r2SCAN+rVV10 run on a-SiC:H with 42 at.% H (modeled as Si₄₀C₄₄H₆₀), reaction Si-Si + HF → Si-F + H-Si of one molecule with one Si-Si bond, at one 2.48 Å bond picked as typical, with the attacked Si bonded to 3 C and 1 Si, and the leaving Si to 3 C and 1 Si at angles of 99°, 107° and 110° to the bond, in the product (remark: the glass is a bond-switching model) finished: QTAIM charge of the attacked Si center = 2.85 e, Bader charge of the leaving silicon = 2.77 e, Bader charge of the molecule-derived F = -0.92 e, net Bader charge on the transferring H = -0.74 e